rev-vdW-DF2//r²SCAN+rVV10 run on amorphous SiO2 with 4.1 OH per nm², etch step (*O)2Si(OH)2 + H2O(g) + H2O(g) → (*O)Si(OH)3 + *OH + H2O(g) (H2O breaking the Si-O back bond, with a second H2O as the proton's relay), at a site where one Si atom starts bonded to O at 1.60, O at 1.63, O at 1.64, O at 1.64 Å, 1.45 nm² cell (remark: r2SCAN+rVV10 missed its lab check on barriers; a higher saddle may lie on the way; one patch of a glass that a learned potential made; one site of one small amorphous model; the surface is metastable, as it has a lower form) finished: activation barrier (from the adsorbed state) = 1.17 eV, transition-state energy (relative to the separated reactants) = -0.08 eV
rev-vdW-DF2//r²SCAN+rVV10 run on clean InP(110), reaction SiH4(g) → SiH3* + H* (dissociative adsorption; SiH3 goes to the P atom and H to the In atom) at two top atoms that surface each other across a trough (bare In and bare P), 1.47 nm² cell (remark: r2SCAN+rVV10 missed its lab check on barriers) finished: activation barrier (from the adsorbed state) = 0.44 eV, transition-state energy (relative to the separated reactants) = 0.12 eV, reverse barrier = 0.39 eV, overall barrier (largest rise from any state to a later one) = 0.44 eV
optB88-vdW//r²SCAN+rVV10 run on Cl/Si(100)-(2×1) at one Cl per dimer atom, reaction PH2(tBu) → PH(tBu)* + H* (opening one of the surface's Si-Si bonds; PH2(tBu) = (tert-butyl)phosphine), 1.18 nm² cell (remark: r2SCAN+rVV10 missed its lab check on barriers) finished: activation barrier (from the adsorbed state) = 1.40 eV, transition-state energy (relative to the separated reactants) = 1.01 eV
rev-vdW-DF2//r²SCAN+rVV10 run on H-covered Si₀.₅Ge₀.₅(100) surface (2×1, 1 H on each dimer atom), etch step (*GeH)(*Si)2SiH + HF(g) → (*GeH)(*Si)SiHF + *SiH (HF breaking the Si-Si back bond), at the Si that starts bonded to H at 1.49, Si at 2.35, Si at 2.36 and Ge at 2.46 Å, whose 2.36 Å bond breaks, 1.22 nm² cell (remark: r2SCAN+rVV10 missed its lab check on barriers; one random arrangement of the alloy) finished: activation barrier (from the adsorbed state) = 1.48 eV, transition-state energy (relative to the separated reactants) = 1.26 eV, reverse barrier = 1.79 eV
RPBE//r²SCAN+rVV10 run on adsorbate-free Si₀.₇₅Ge₀.₂₅(001)-(2×1), reaction AsH3(g) → AsH2* + H* (dissociative adsorption) at the two atoms of one dimer (bare Si and bare Si), 2.41 nm² cell (remark: r2SCAN+rVV10 missed its lab check on barriers; one random arrangement of the alloy) finished: activation barrier (from the adsorbed state) = 0.57 eV, transition-state energy (relative to the separated reactants) = 0.15 eV, reverse barrier = 1.98 eV
r²SCAN+rVV10 run on NH₂/NH-terminated β-Si₃N₄(0001) (6.0 and 6.0 nm⁻², respectively), etch step (*N)2(*NH)SiF + HF(g) → (*N)(*NH)SiF2 + *NH (HF breaking the Si-N back bond (to *N), with a neighbouring group of the surface as the proton's relay), 1.50 nm² cell (remark: this method missed its lab check on barriers) finished: activation barrier (from the adsorbed state) = 2.19 eV, transition-state energy (relative to the separated reactants) = 1.37 eV, reverse barrier = 1.36 eV
r²SCAN+rVV10 run on amorphous Al2O3 with 7.2 OH per nm², reaction O-H* + PH2(tBu) → O-PH2* + isobutane (PH2(tBu) = (tert-butyl)phosphine), 1.11 nm² cell (remark: this method missed its lab check on barriers; one patch of a glass that a learned potential made; other bonds change too; the slab has a lower form) finished: activation barrier (from the adsorbed state) = 2.91 eV, transition-state energy (relative to the separated reactants) = 1.97 eV
optB88-vdW//r²SCAN+rVV10 run on clean Mo(110) surface, reaction GaMe3 → C3H8Ga* + H* (by C-H scission; GaMe3 = trimethylgallium), 1.12 nm² cell (remark: r2SCAN+rVV10 missed its lab check on barriers; a lower, reacted state exists) finished: activation barrier (from the adsorbed state) = 0.51 eV
r²SCAN+rVV10 run on bare TiN(100), reaction MoCl5 → MoCl5* (between the inhibitors) at a full inhibitor layer of methanethiol (bound by MeSH → CH3S* + ½ H2; 6.2 per nm²), less one molecule per cell,, 1.78 nm² cell (remark: not checked against measurements; its electronic state is in doubt; the adsorbed precursor is ionized, so this holds only at about one per cell; the top may be a constrained point on the way into the layer) finished: activation barrier (from the adsorbed state) = 0.01 eV
ωB97M-V//r²SCAN+rVV10 run on clean β2(2×4) reconstruction of GaAs(001), reaction AsH3(g) → AsH2* + H* (dissociative adsorption; AsH2 goes to the Ga atom and H to the As atom) at a threefold atom at the trench's edge and the dimer atom that it bears (bare Ga and bare As), 2.55 nm² cell (remark: r2SCAN+rVV10 missed its lab check on barriers) finished: activation barrier (from the adsorbed state) = 1.37 eV, transition-state energy (relative to the separated reactants) = 0.68 eV, reverse barrier = 1.72 eV
r²SCAN+rVV10 run on OH-covered Cu₂O(100) (5.6 bridging OH per nm²), a model for native Cu oxide, reaction aniline → NHPh* + H* (by N-H scission), 1.43 nm² cell (remark: this method missed its lab check on barriers) finished: activation barrier (from the adsorbed state) = 0.70 eV, transition-state energy (relative to the separated reactants) = -0.21 eV
r²SCAN+rVV10 run on Ge(100) (2×1) surface with two H per dimer, one on each dimer atom, reaction Ge-H* + HfCl4 → Ge-HfCl3* + HCl (ligand exchange on a hydrogen-ended surface), 1.28 nm² cell (remark: not checked against measurements) finished: activation barrier (from the adsorbed state) = 1.49 eV, transition-state energy (relative to the separated reactants) = 0.93 eV, reverse barrier (from the adsorbed products) = 0.21 eV, overall barrier (largest rise from any state to a later one, desorption included) = 1.71 eV
r²SCAN+rVV10 run on hydroxylated (0001) surface of wurtzite-type ZnO, bearing 5.6 bridging OH groups per square nanometre, reaction O-H* + ZnMe2 → O-ZnMe* + CH4 (first ligand exchange), 1.08 nm² cell (remark: this method missed its lab check on barriers; a higher saddle may lie on the way; the polar slab has an unscreened field; the saddle covers only a later part of the step) finished: activation barrier (from the start of the path) = 0.48 eV, transition-state energy (relative to the separated reactants) = -0.68 eV, reverse barrier (from the adsorbed products) = 0.90 eV
r²SCAN+rVV10 run on a-WO₃ with 4.1 OH/nm² (W native oxide model), reaction C2H5O* + H* → EtOH at a full inhibitor layer of ethanol (bound by EtOH + OH* → C2H5O* + H2O; 3.4 per nm²), 1.46 nm² cell (remark: this method missed its lab check on layers' densities and losses; may be too low, as electrons probably enter the slab's coarsely sampled conduction band; one patch of a glass that a learned potential made) finished: activation barrier = 0.28 eV, reaction energy (to the adsorbed products) = 0.23 eV, reaction energy (to the separated products) = 2.15 eV, desorption energy of the gaseous product = 1.92 eV
RPBE//r²SCAN+rVV10 run on clean W(110) surface, reaction SiMe3Cl → SiMe3* + Cl* (SiMe3Cl = chlorotrimethylsilane), 1.13 nm² cell (remark: r2SCAN+rVV10 missed its lab check on barriers) finished: activation barrier (from the adsorbed state) = 0.73 eV, transition-state energy (relative to the separated reactants) = 0.99 eV
HSE06-D3(BJ)//r²SCAN+rVV10 run on (2×1)-reconstructed Si(001) with one substitutional Ga opposite the first atom in the same dimer and H coverage outside the active site, reaction Cl* + H* → HCl(g) (recombinative desorption) at neighbouring atoms of two dimers in one row (Si-Cl and Si-H), no H on Ga, 2.36 nm² cell (remark: r2SCAN+rVV10 missed its lab check on barriers; a lower path may exist) finished: activation barrier = 2.94 eV, reverse barrier (from the adsorbed products) = 0.15 eV, overall barrier (largest rise from any state to a later one, desorption included) = 3.09 eV